First-principles data

orthorhombic Zn₄CdSe₄S (Imm2), conduction electrons | r²SCAN + spin-orbit coupling | S at carrier concentration 1e+18 cm⁻³ and T = 900 K: -384 μV/K | S at carrier concentration 1e+19 cm⁻³ and T = 900 K: -197 μV/K | S at carrier concentration 1e+20 cm⁻³ and T = 900 K: -68 μV/K
orthorhombic TiCaO₃ (Cmcm), conduction electrons | HSE06 + spin-orbit coupling | max. power factor/τ (T = 300 K): 18 ×10¹⁰ W/(m K² s) | max. power factor/τ (T = 600 K): 55 ×10¹⁰ W/(m K² s) | max. power factor/τ (T = 900 K): 92 ×10¹⁰ W/(m K² s)